VPt2S6 [P-3m1], at 2 GPa by rev-vdW-DF2 → density of states within about 0.2 eV of the Fermi level 0.296 states/eV per atom, spin polarisation near the Fermi level 69.49 %, largest spin moment on one atom 1.238 μB, magnetocrystalline anisotropy (positive for an easy axis) 0.016 meV/atom, magnetocrystalline anisotropy per volume (positive for an easy axis) 0.148 MJ/m³, orbital moment of the most magnetic element -0.027 μB